First-principles data

r2SCAN predicts that a Hg dopant on an Al site (site 4 of 4) in Ag₅Cu₂Al₇ in P6̄m2, no. 187 (14.3% Hg doping) has a unit-cell edge length a of 2.916 Å, a c of 30.47 Å, an average nearest-neighbor distance at the 12-coordinate dopant site of 2.862 Å and a change in average atomic volume of 2.974 %.
vdW-DF2 gives the (101̄0) face of Ba₂MgF₆ in P3̄m1, no. 164 (film 9.9 angstroms in thickness) a valence band maximum below the vacuum level of 6.34 eV.
WC predicts that the (110) face of Ti₂CoGa in P4/mmm, no. 123 (film 9.8 angstroms in thickness) has a density of electronic states g(E) within roughly 0.2 eV on either side of the Fermi level of 1.078 states/eV per atom.
PBEsol predicts that the (100) face of Mn₂Fe₅Co in I4mm, no. 107 (film 9.8 angstroms in thickness) has a net spin moment of 2.00 μB/atom.